We ran DFT-LDA on Cd on the In site (Cd_In) in indium gallium zinc oxide (InGaZnO₄) in R3m, no. 160 (1 in 4) and found that its net spin moment of the cell is 0.969 μB and its largest spin moment on one atom is 0.088 μB. When B on the N site (B_N) in Zn₃Ti₃N in Fd3̄m, no. 227 (1 in 4) is calculated with DFT (PBEsol), the substitution energy is 3.22 eV. When Pb on the Sn site (Pb_Sn) in SnGaIr₂Sr in Cmme, no. 67 (1 in 6) is calculated with r2SCAN meta-GGA, the lattice constant a is 6.260 Å, the lattice constant b is 6.266 Å, the lattice constant c is 10.60 Å, the mean distance from the doped site to its 5 nearest neighbours is 2.708 Å and the change in volume per atom is 0.601 %. When Pb on the As site (Pb_As) in tantalum monoarsenide (TaAs) in I4₁md, no. 109 (1 in 18) is calculated with HSE06 hybrid DFT, the calculated gap between filled and empty levels is 0.000 eV. We ran DFT-LDA on the CuBO₂ (1 1 0) surface in I4̄2d, no. 122 (15.2 Å film) and found that its ionization energy is 5.01 eV. When the GaCuZr (1 1 0) surface in F4̄3m, no. 216 (6.3 Å film) is calculated with DFT-LDA, the work function is 4.23 eV. When a (100) slab of Ag₆Pt₅ (about 9 Å thick ({211} on the underlying cubic axes), with Ni for the outermost Pt) is calculated with HSE06 hybrid DFT, the net moment is 0.19 μB/atom. When Ga on the Al site (Ga_Al) (site 3 of 3) in Al₄AgAu₃Sr₂ in C222, no. 21 (1 in 12) is calculated with r2SCAN+SOC, the density of states within about 0.4 eV of the Fermi level is 0.447 states/eV per atom. We ran DFT (PBEsol) on the Al₂CuNi (1 1 0) surface in Fm3̄m, no. 225 (6.2 Å film) and found that its calculated band gap is 0.00 eV. We ran SevenNet-l3i5+D3(BJ) (machine-learned potential) on SnLiRbCl₆ in P312, no. 149 and found that its volume is 29.0 Å³/atom. We ran rev-vdW-DF2 on a neutral vacant C site (Va_C) (2-fold site) in lead(II) squarate (PbC₄O₄) in I4₁/amd, no. 141 (36-atom cell) and found that its net spin moment of the cell is 2 μB and its largest spin moment on one atom is 0.756 μB. We ran DFT (PBEsol) on a neutral vacant S site (Va_S) (6-fold site) in a sheet of Sb₂STe₂ (40-atom cell) (remark: doubtful) and found that its ionization energy is 4.81 eV.